Simulation summary

We ran r2SCAN on a neutral P-on-Ga antisite (site 3 of 3) in Ga3Al5N7P [P3m1] (48-atom cell) and found that its computed gap between the highest occupied and lowest unoccupied levels is 0.000 eV.